r2SCAN meta-GGA predicts that mercury (P6/mmm) (spin-unpolarized) has a calculated density of 12.62 g/cc, an E_coh per atom of 0.46 eV atom⁻¹ and a total DOS at the Fermi energy of 0.274 per eV per atom. Measurements on Hg (rhombohedral, R-3m) find a density of 14.26 g/cm³. Measurements on Hg (solid, R-3m) find a cohesive energy of 68 kJ/mol.
r2SCAN+rVV10 gives Se3Te (P3_121) a hydrogenic acceptor ionization energy EA of 26.0 meV, an aB* of a hydrogen-like acceptor of 15.9 angstrom, a hydrogenic donor binding energy of 8.5 meV, a donor Bohr radius of 51.3 angstrom and a static relative permittivity εr screening a point charge of 16.5.